DFT results

| formula | space group | case | functional | remark | result |
|---|---|---|---|---|---|
| TiAl3-type TaPd₃ | - | Au-for-Pd substitution (AuPd) (site 2 of 2), 1 out of 27 | LDA | doubtful: it includes the strain energy of another functional's geometry | ΔE_sub 0.55 eV |
| monoclinic Ni₃Cu₇ | C2/m | - | PBEsol | - | E_form 0.02 eV per atom |
| monoclinic CaTl₂I₄ | C2/m | (100) slab, 13.0 Å thin film | PBEsol | doubtful: the cells may differ in a second way, such as a distortion that only some of them made, so their differences needn't come from the stated change | surface energy γ 0.04 J m-2 |
| monoclinic Ta₂VO₆ | C2/m | Cl-for-O substitution (Cl_O) (next to 1 Ta), 1 out of 24 | LDA | - | highest spin moment of any atom 2.576 μ_B |
| YMoO3 | Pnma | (100) surface, 8.8 Å film | HSE06 | not the ground state | highest spin moment of any atom 1.899 μ_B |
| C40 CrSi₂ | P6₂22 | Fe-for-Si substitution (FeSi), 1 out of 18 | LDA | doubtful: it includes the strain energy of another functional's geometry | ΔE_sub 1.36 eV |
| cubic Hf₂Ru₆C | Fm3̄m | neutral vacant Hf site (VHf), 36-atom supercell | r2SCAN+SOC | - | DOS near EF (about ±0.4 eV) 1.011 states/eV per atom |
| monoclinic AsS | C2/m | Sb-for-S substitution (SbS), 1 out of 24 | optPBE-vdW | - | DOS near EF (about ±0.4 eV) 0.101 states/eV per atom |